Calculated properties

formula  symmetry  system  functional  remark  result
HfTiS2  Imm2  -  HSE06 hybrid DFT  -  density of states within about 0.4 eV of the Fermi level 0.100 states/eV per atom
rocksalt CrN  Fm-3m  Ta atom occupying a Cr lattice site, 1/16 substitution  DFT-LDA  not the ground state  density of states within about 0.4 eV of the Fermi level 1.072 states/eV per atom; spin polarisation near the Fermi level 35.70 %; largest spin moment on one atom 1.581 μB
Ta4NbMo2C7  Cm  neutral Mo antisite on the Ta site (site 3 of 4), 42-atom simulation cell  DFT (PBEsol)  -  density of states within about 0.4 eV of the Fermi level 0.395 states/eV per atom
MgRh3B  Amm2  -  HSE03  -  density of states within about 0.4 eV of the Fermi level 0.548 states/eV per atom